Computed values

Calculations on P on Sb's site in orthorhombic Sb2Se3 (Pnma) (on the 4c site with 6 Se neighbours at a mean 2.95 Å) with HSE (remark: a further charge may be stable) yield a highest stable charge of 2 e. Calculations on Si incorporated on the O sublattice (SiO) in ordered Hf₀.₅Zr₀.₅O₂ (Cmmm) (site 4g, first coordination shell of 1 Hf and 2 Zr, d_avg = 2.10 Å) with r²SCAN with HSE06 band edges (remark: a further charge may be stable) yield a highest stable charge of 6 e and a lowest stable charge of -4 e. Calculations on a substitutional Ru atom (RuC) in diamond (carbon) with r²SCAN with HSE06 band edges yield a highest stable charge of 1 e and a lowest stable charge of -1 e. Calculations on a Ni interstitial defect (Niᵢ) in zincblende aluminum monophosphide (F-43m) with r²SCAN with HSE06 band edges (remark: a lower state may be missing; a further charge may be stable; a charge may not be stable) yield a highest stable charge of 2 e. Calculations on a Cu interstitial defect (Cuᵢ) in α-tellurium(IV) oxide with DD-RSH-CAM (remark: a lower state may be missing; a charge may not be stable; the carriers may be the host's own; this method missed its lab check) yield a highest stable charge of 3 e. Calculations on N on S's site in 1T-HfS2 (P-3m1) with DD-RSH-CAM (remark: a lower state may be missing; a charge may not be stable; a further charge may be stable; this method missed its lab check) yield a highest stable charge of 1 e and a lowest stable charge of -1 e. Calculations on Hf incorporated on the Zn sublattice (HfZn) in inverse spinel dizinc stannate (P4₁22) (4a site, CN = 6 (O), d_avg = 2.13 Å) with r²SCAN with HSE06 band edges (remark: a further charge may be stable) yield a highest stable charge of 2 e and a lowest stable charge of 0.00 e. Calculations on Sn incorporated on the Se sublattice (SnSe) in α-diarsenic triselenide (Wyckoff position 4e, coordinated by 2 As at 2.41 Å on average) with HSE (remark: a further charge may be stable) yield a highest stable charge of 2 e. With DD-RSH-CAM, we obtain for F incorporated on the O sublattice (FO) in ZrO₂ (zirconium(IV) oxide) (Pca2₁) (site 4a, local environment Zr: 3, O: 1, mean bond length at the site 2.23 Å) (remark: a further charge may be stable; this method missed its lab check) a highest stable charge of 1 e and a lowest stable charge of 0.00 e. Calculations on As incorporated on the Zr sublattice (AsZr) in Pb₂ZrTiO₆ (lead zirconate titanate 50/50) (R3m) with r²SCAN with HSE06 band edges (remark: this method missed its lab check) yield a highest stable charge of 1 e and a lowest stable charge of -1 e. Calculations on Ge incorporated on the Nb sublattice (GeNb) in ferroelectric lithium metaniobate with r²SCAN with HSE06 band edges (remark: a further charge may be stable; this method missed its lab check) yield a highest stable charge of 3 e and a lowest stable charge of -1 e. Calculations on Zn incorporated on the Ge sublattice (ZnGe) in cristobalite-like germanium(IV) selenide (I-42d) with DD-RSH-CAM (remark: a further charge may be stable) yield a highest stable charge of 0.00 e and a lowest stable charge of -2 e. With DD-RSH-CAM, we obtain for P incorporated on the O sublattice (PO) in alpha-quartz germanium(IV) oxide (P3₁21) (remark: a further charge may be stable; this method missed its lab check) a highest stable charge of 5 e and a lowest stable charge of -1 e. Calculations on Mg incorporated on the Al sublattice (MgAl) in 2H-aluminium nitride with DD-RSH-CAM (remark: a further charge may be stable; this method missed its lab check) yield a highest stable charge of 0.00 e and a lowest stable charge of -1 e. Calculations on Ge incorporated on the Ga sublattice (GeGa) in ZnInGaO₄ (IGZO) (R3m) with DD-RSH-CAM (remark: a further charge may be stable; this method missed its lab check) yield a highest stable charge of 1 e and a lowest stable charge of 0.00 e. With HSE, we obtain for Cl incorporated on the N sublattice (ClN) in anosovite-type tritantalum pentanitride (Wyckoff position 8f, coordinated by 3 Ta at 2.01 Å on average) (remark: a further charge may be stable) a highest stable charge of 2 e and a lowest stable charge of 0.00 e. With r²SCAN with HSE06 band edges, we obtain for Cr on Ge's site in diamond-cubic Ge (Fd-3m) (remark: a further charge may be stable; this method missed its lab check) a highest stable charge of 0.00 e and a lowest stable charge of -1 e. Calculations on Br incorporated on the O sublattice (BrO) in monoclinic gallium sesquioxide (Wyckoff letter i, multiplicity 4, bonded to 3 Ga, mean bond length 1.91 Å) with r²SCAN with HSE06 band edges (remark: the carriers may be the host's own; a charge may not be stable; a further charge may be stable; this method missed its lab check) yield a highest stable charge of 2 e. With HSE, we obtain for a Mo interstitial defect (Moᵢ) in hexagonal gallium mononitride (remark: a lower state may be missing; a further charge may be stable; this method missed its lab check) a highest stable charge of 4 e and a lowest stable charge of 0.00 e. Calculations on a Ni interstitial defect (Niᵢ) in t-hafnium(IV) oxide with HSE (remark: a further charge may be stable; a lower state may be missing; this method missed its lab check) yield a highest stable charge of 4 e and a lowest stable charge of -2 e. With DD-RSH-CAM, we obtain for S on N's site in wurtzite InN (P63mc) (remark: a further charge may be stable; this method missed its lab check) a highest stable charge of 1 e and a lowest stable charge of 0.00 e. With r²SCAN with HSE06 band edges, we obtain for an As interstitial defect (Asᵢ) in rutile titanium(IV) oxide (P4₂/mnm) (remark: a lower state may be missing; a charge may not be stable; a further charge may be stable) a highest stable charge of 5 e. Calculations on I incorporated on the Te sublattice (ITe) in alpha-germanium(II) telluride with r²SCAN+rVV10 with HSE06 band edges (remark: a further charge may be stable; this method missed its lab check) yield a highest stable charge of 1 e and a lowest stable charge of 0.00 e. Calculations on a P interstitial defect (Pᵢ) in Al₇BN₈ (Cm) (ordered phase of the alloy) with DD-RSH-CAM (remark: a lower state may be missing; a further charge may be stable; this method missed its lab check) yield a highest stable charge of 3 e and a lowest stable charge of -3 e. Calculations on a Cr interstitial defect (Crᵢ) in rhombohedral moly disulfide with r²SCAN+rVV10 with HSE06 band edges (remark: a lower state may be missing; a charge may not be stable; a further charge may be stable) yield a highest stable charge of 2 e. Calculations on H incorporated on the F sublattice (HF) in α-calcium difluoride with HSE yield a highest stable charge of 2 e. Calculations on Cl adatom on a freestanding 2H-MoSe₂ monolayer with HSE yield a highest stable charge of 1 e and a lowest stable charge of -1 e. With HSE, we obtain for Ti incorporated on the Mo sublattice (TiMo) in α-molybdenum(IV) telluride (remark: this method missed its lab check) a highest stable charge of 0.00 e and a lowest stable charge of -2 e. Calculations on Sb incorporated on the Ta sublattice (SbTa) in LiNbO3-type lithium metatantalate with HSE (remark: the carriers may be the host's own; a charge may not be stable; a further charge may be stable) yield a highest stable charge of 2 e. Calculations on a N interstitial defect (Nᵢ) in quartz (silicon(IV) oxide) (P3₂21) with r²SCAN with HSE06 band edges (remark: a lower state may be missing; a charge may not be stable; a further charge may be stable; the carriers may be the host's own) yield a highest stable charge of 3 e. With HSE, we obtain for Cr incorporated on the Al sublattice (CrAl) in YAl₃N₄ (Cm) (alloy with ordered site occupancy, 2a crystallographic site with 4 adjacent nitrogen atoms, 1.95 Å away on average) (remark: a further charge may be stable; this method missed its lab check) a highest stable charge of 3 e and a lowest stable charge of -1 e. With HSE, we obtain for Sb on Se's site in wurtzite CdSe (P63mc) (remark: a further charge may be stable; not checked against measurements) a highest stable charge of 3 e and a lowest stable charge of -1 e.